Calculated properties

Within GGA-PBE, YAlSc4N6 [Cm] is found to have an atomic volume of 11.5 Å³ per atom.